Pa2Br8F (Immm) by r2SCAN+rVV10 → DOS at EF 1.01 per eV per atom
Y-Mg-Ga compound YMg₄Ga₂ (P4₂/mnm) by r2SCAN → DOS at EF 0.44 per eV per atom
Y-Cu-Al compound Y₂Cu₁₂Al₅ (R3̄m) by r2SCAN → DOS at EF 0.44 per eV per atom
Fe-Co-Pt compound Fe₂CoPt₃ (Cmmm) by r2SCAN → DOS at EF 0.65 per eV per atom
Nb4GaC2N (P-6m2) by r2SCAN → DOS at EF 0.43 per eV per atom
Ni₄PtSe₈ (nickel platinum selenide) (C2/m) by r2SCAN → DOS at EF 0.56 per eV per atom
La-Ni-Au-Sn compound La₂Ni₄AuSn₃ (P4̄m2) by r2SCAN → DOS at EF 0.72 per eV per atom
ScWB₄ (scandium tungsten boride) (Immm) by r2SCAN → DOS at EF 0.27 per eV per atom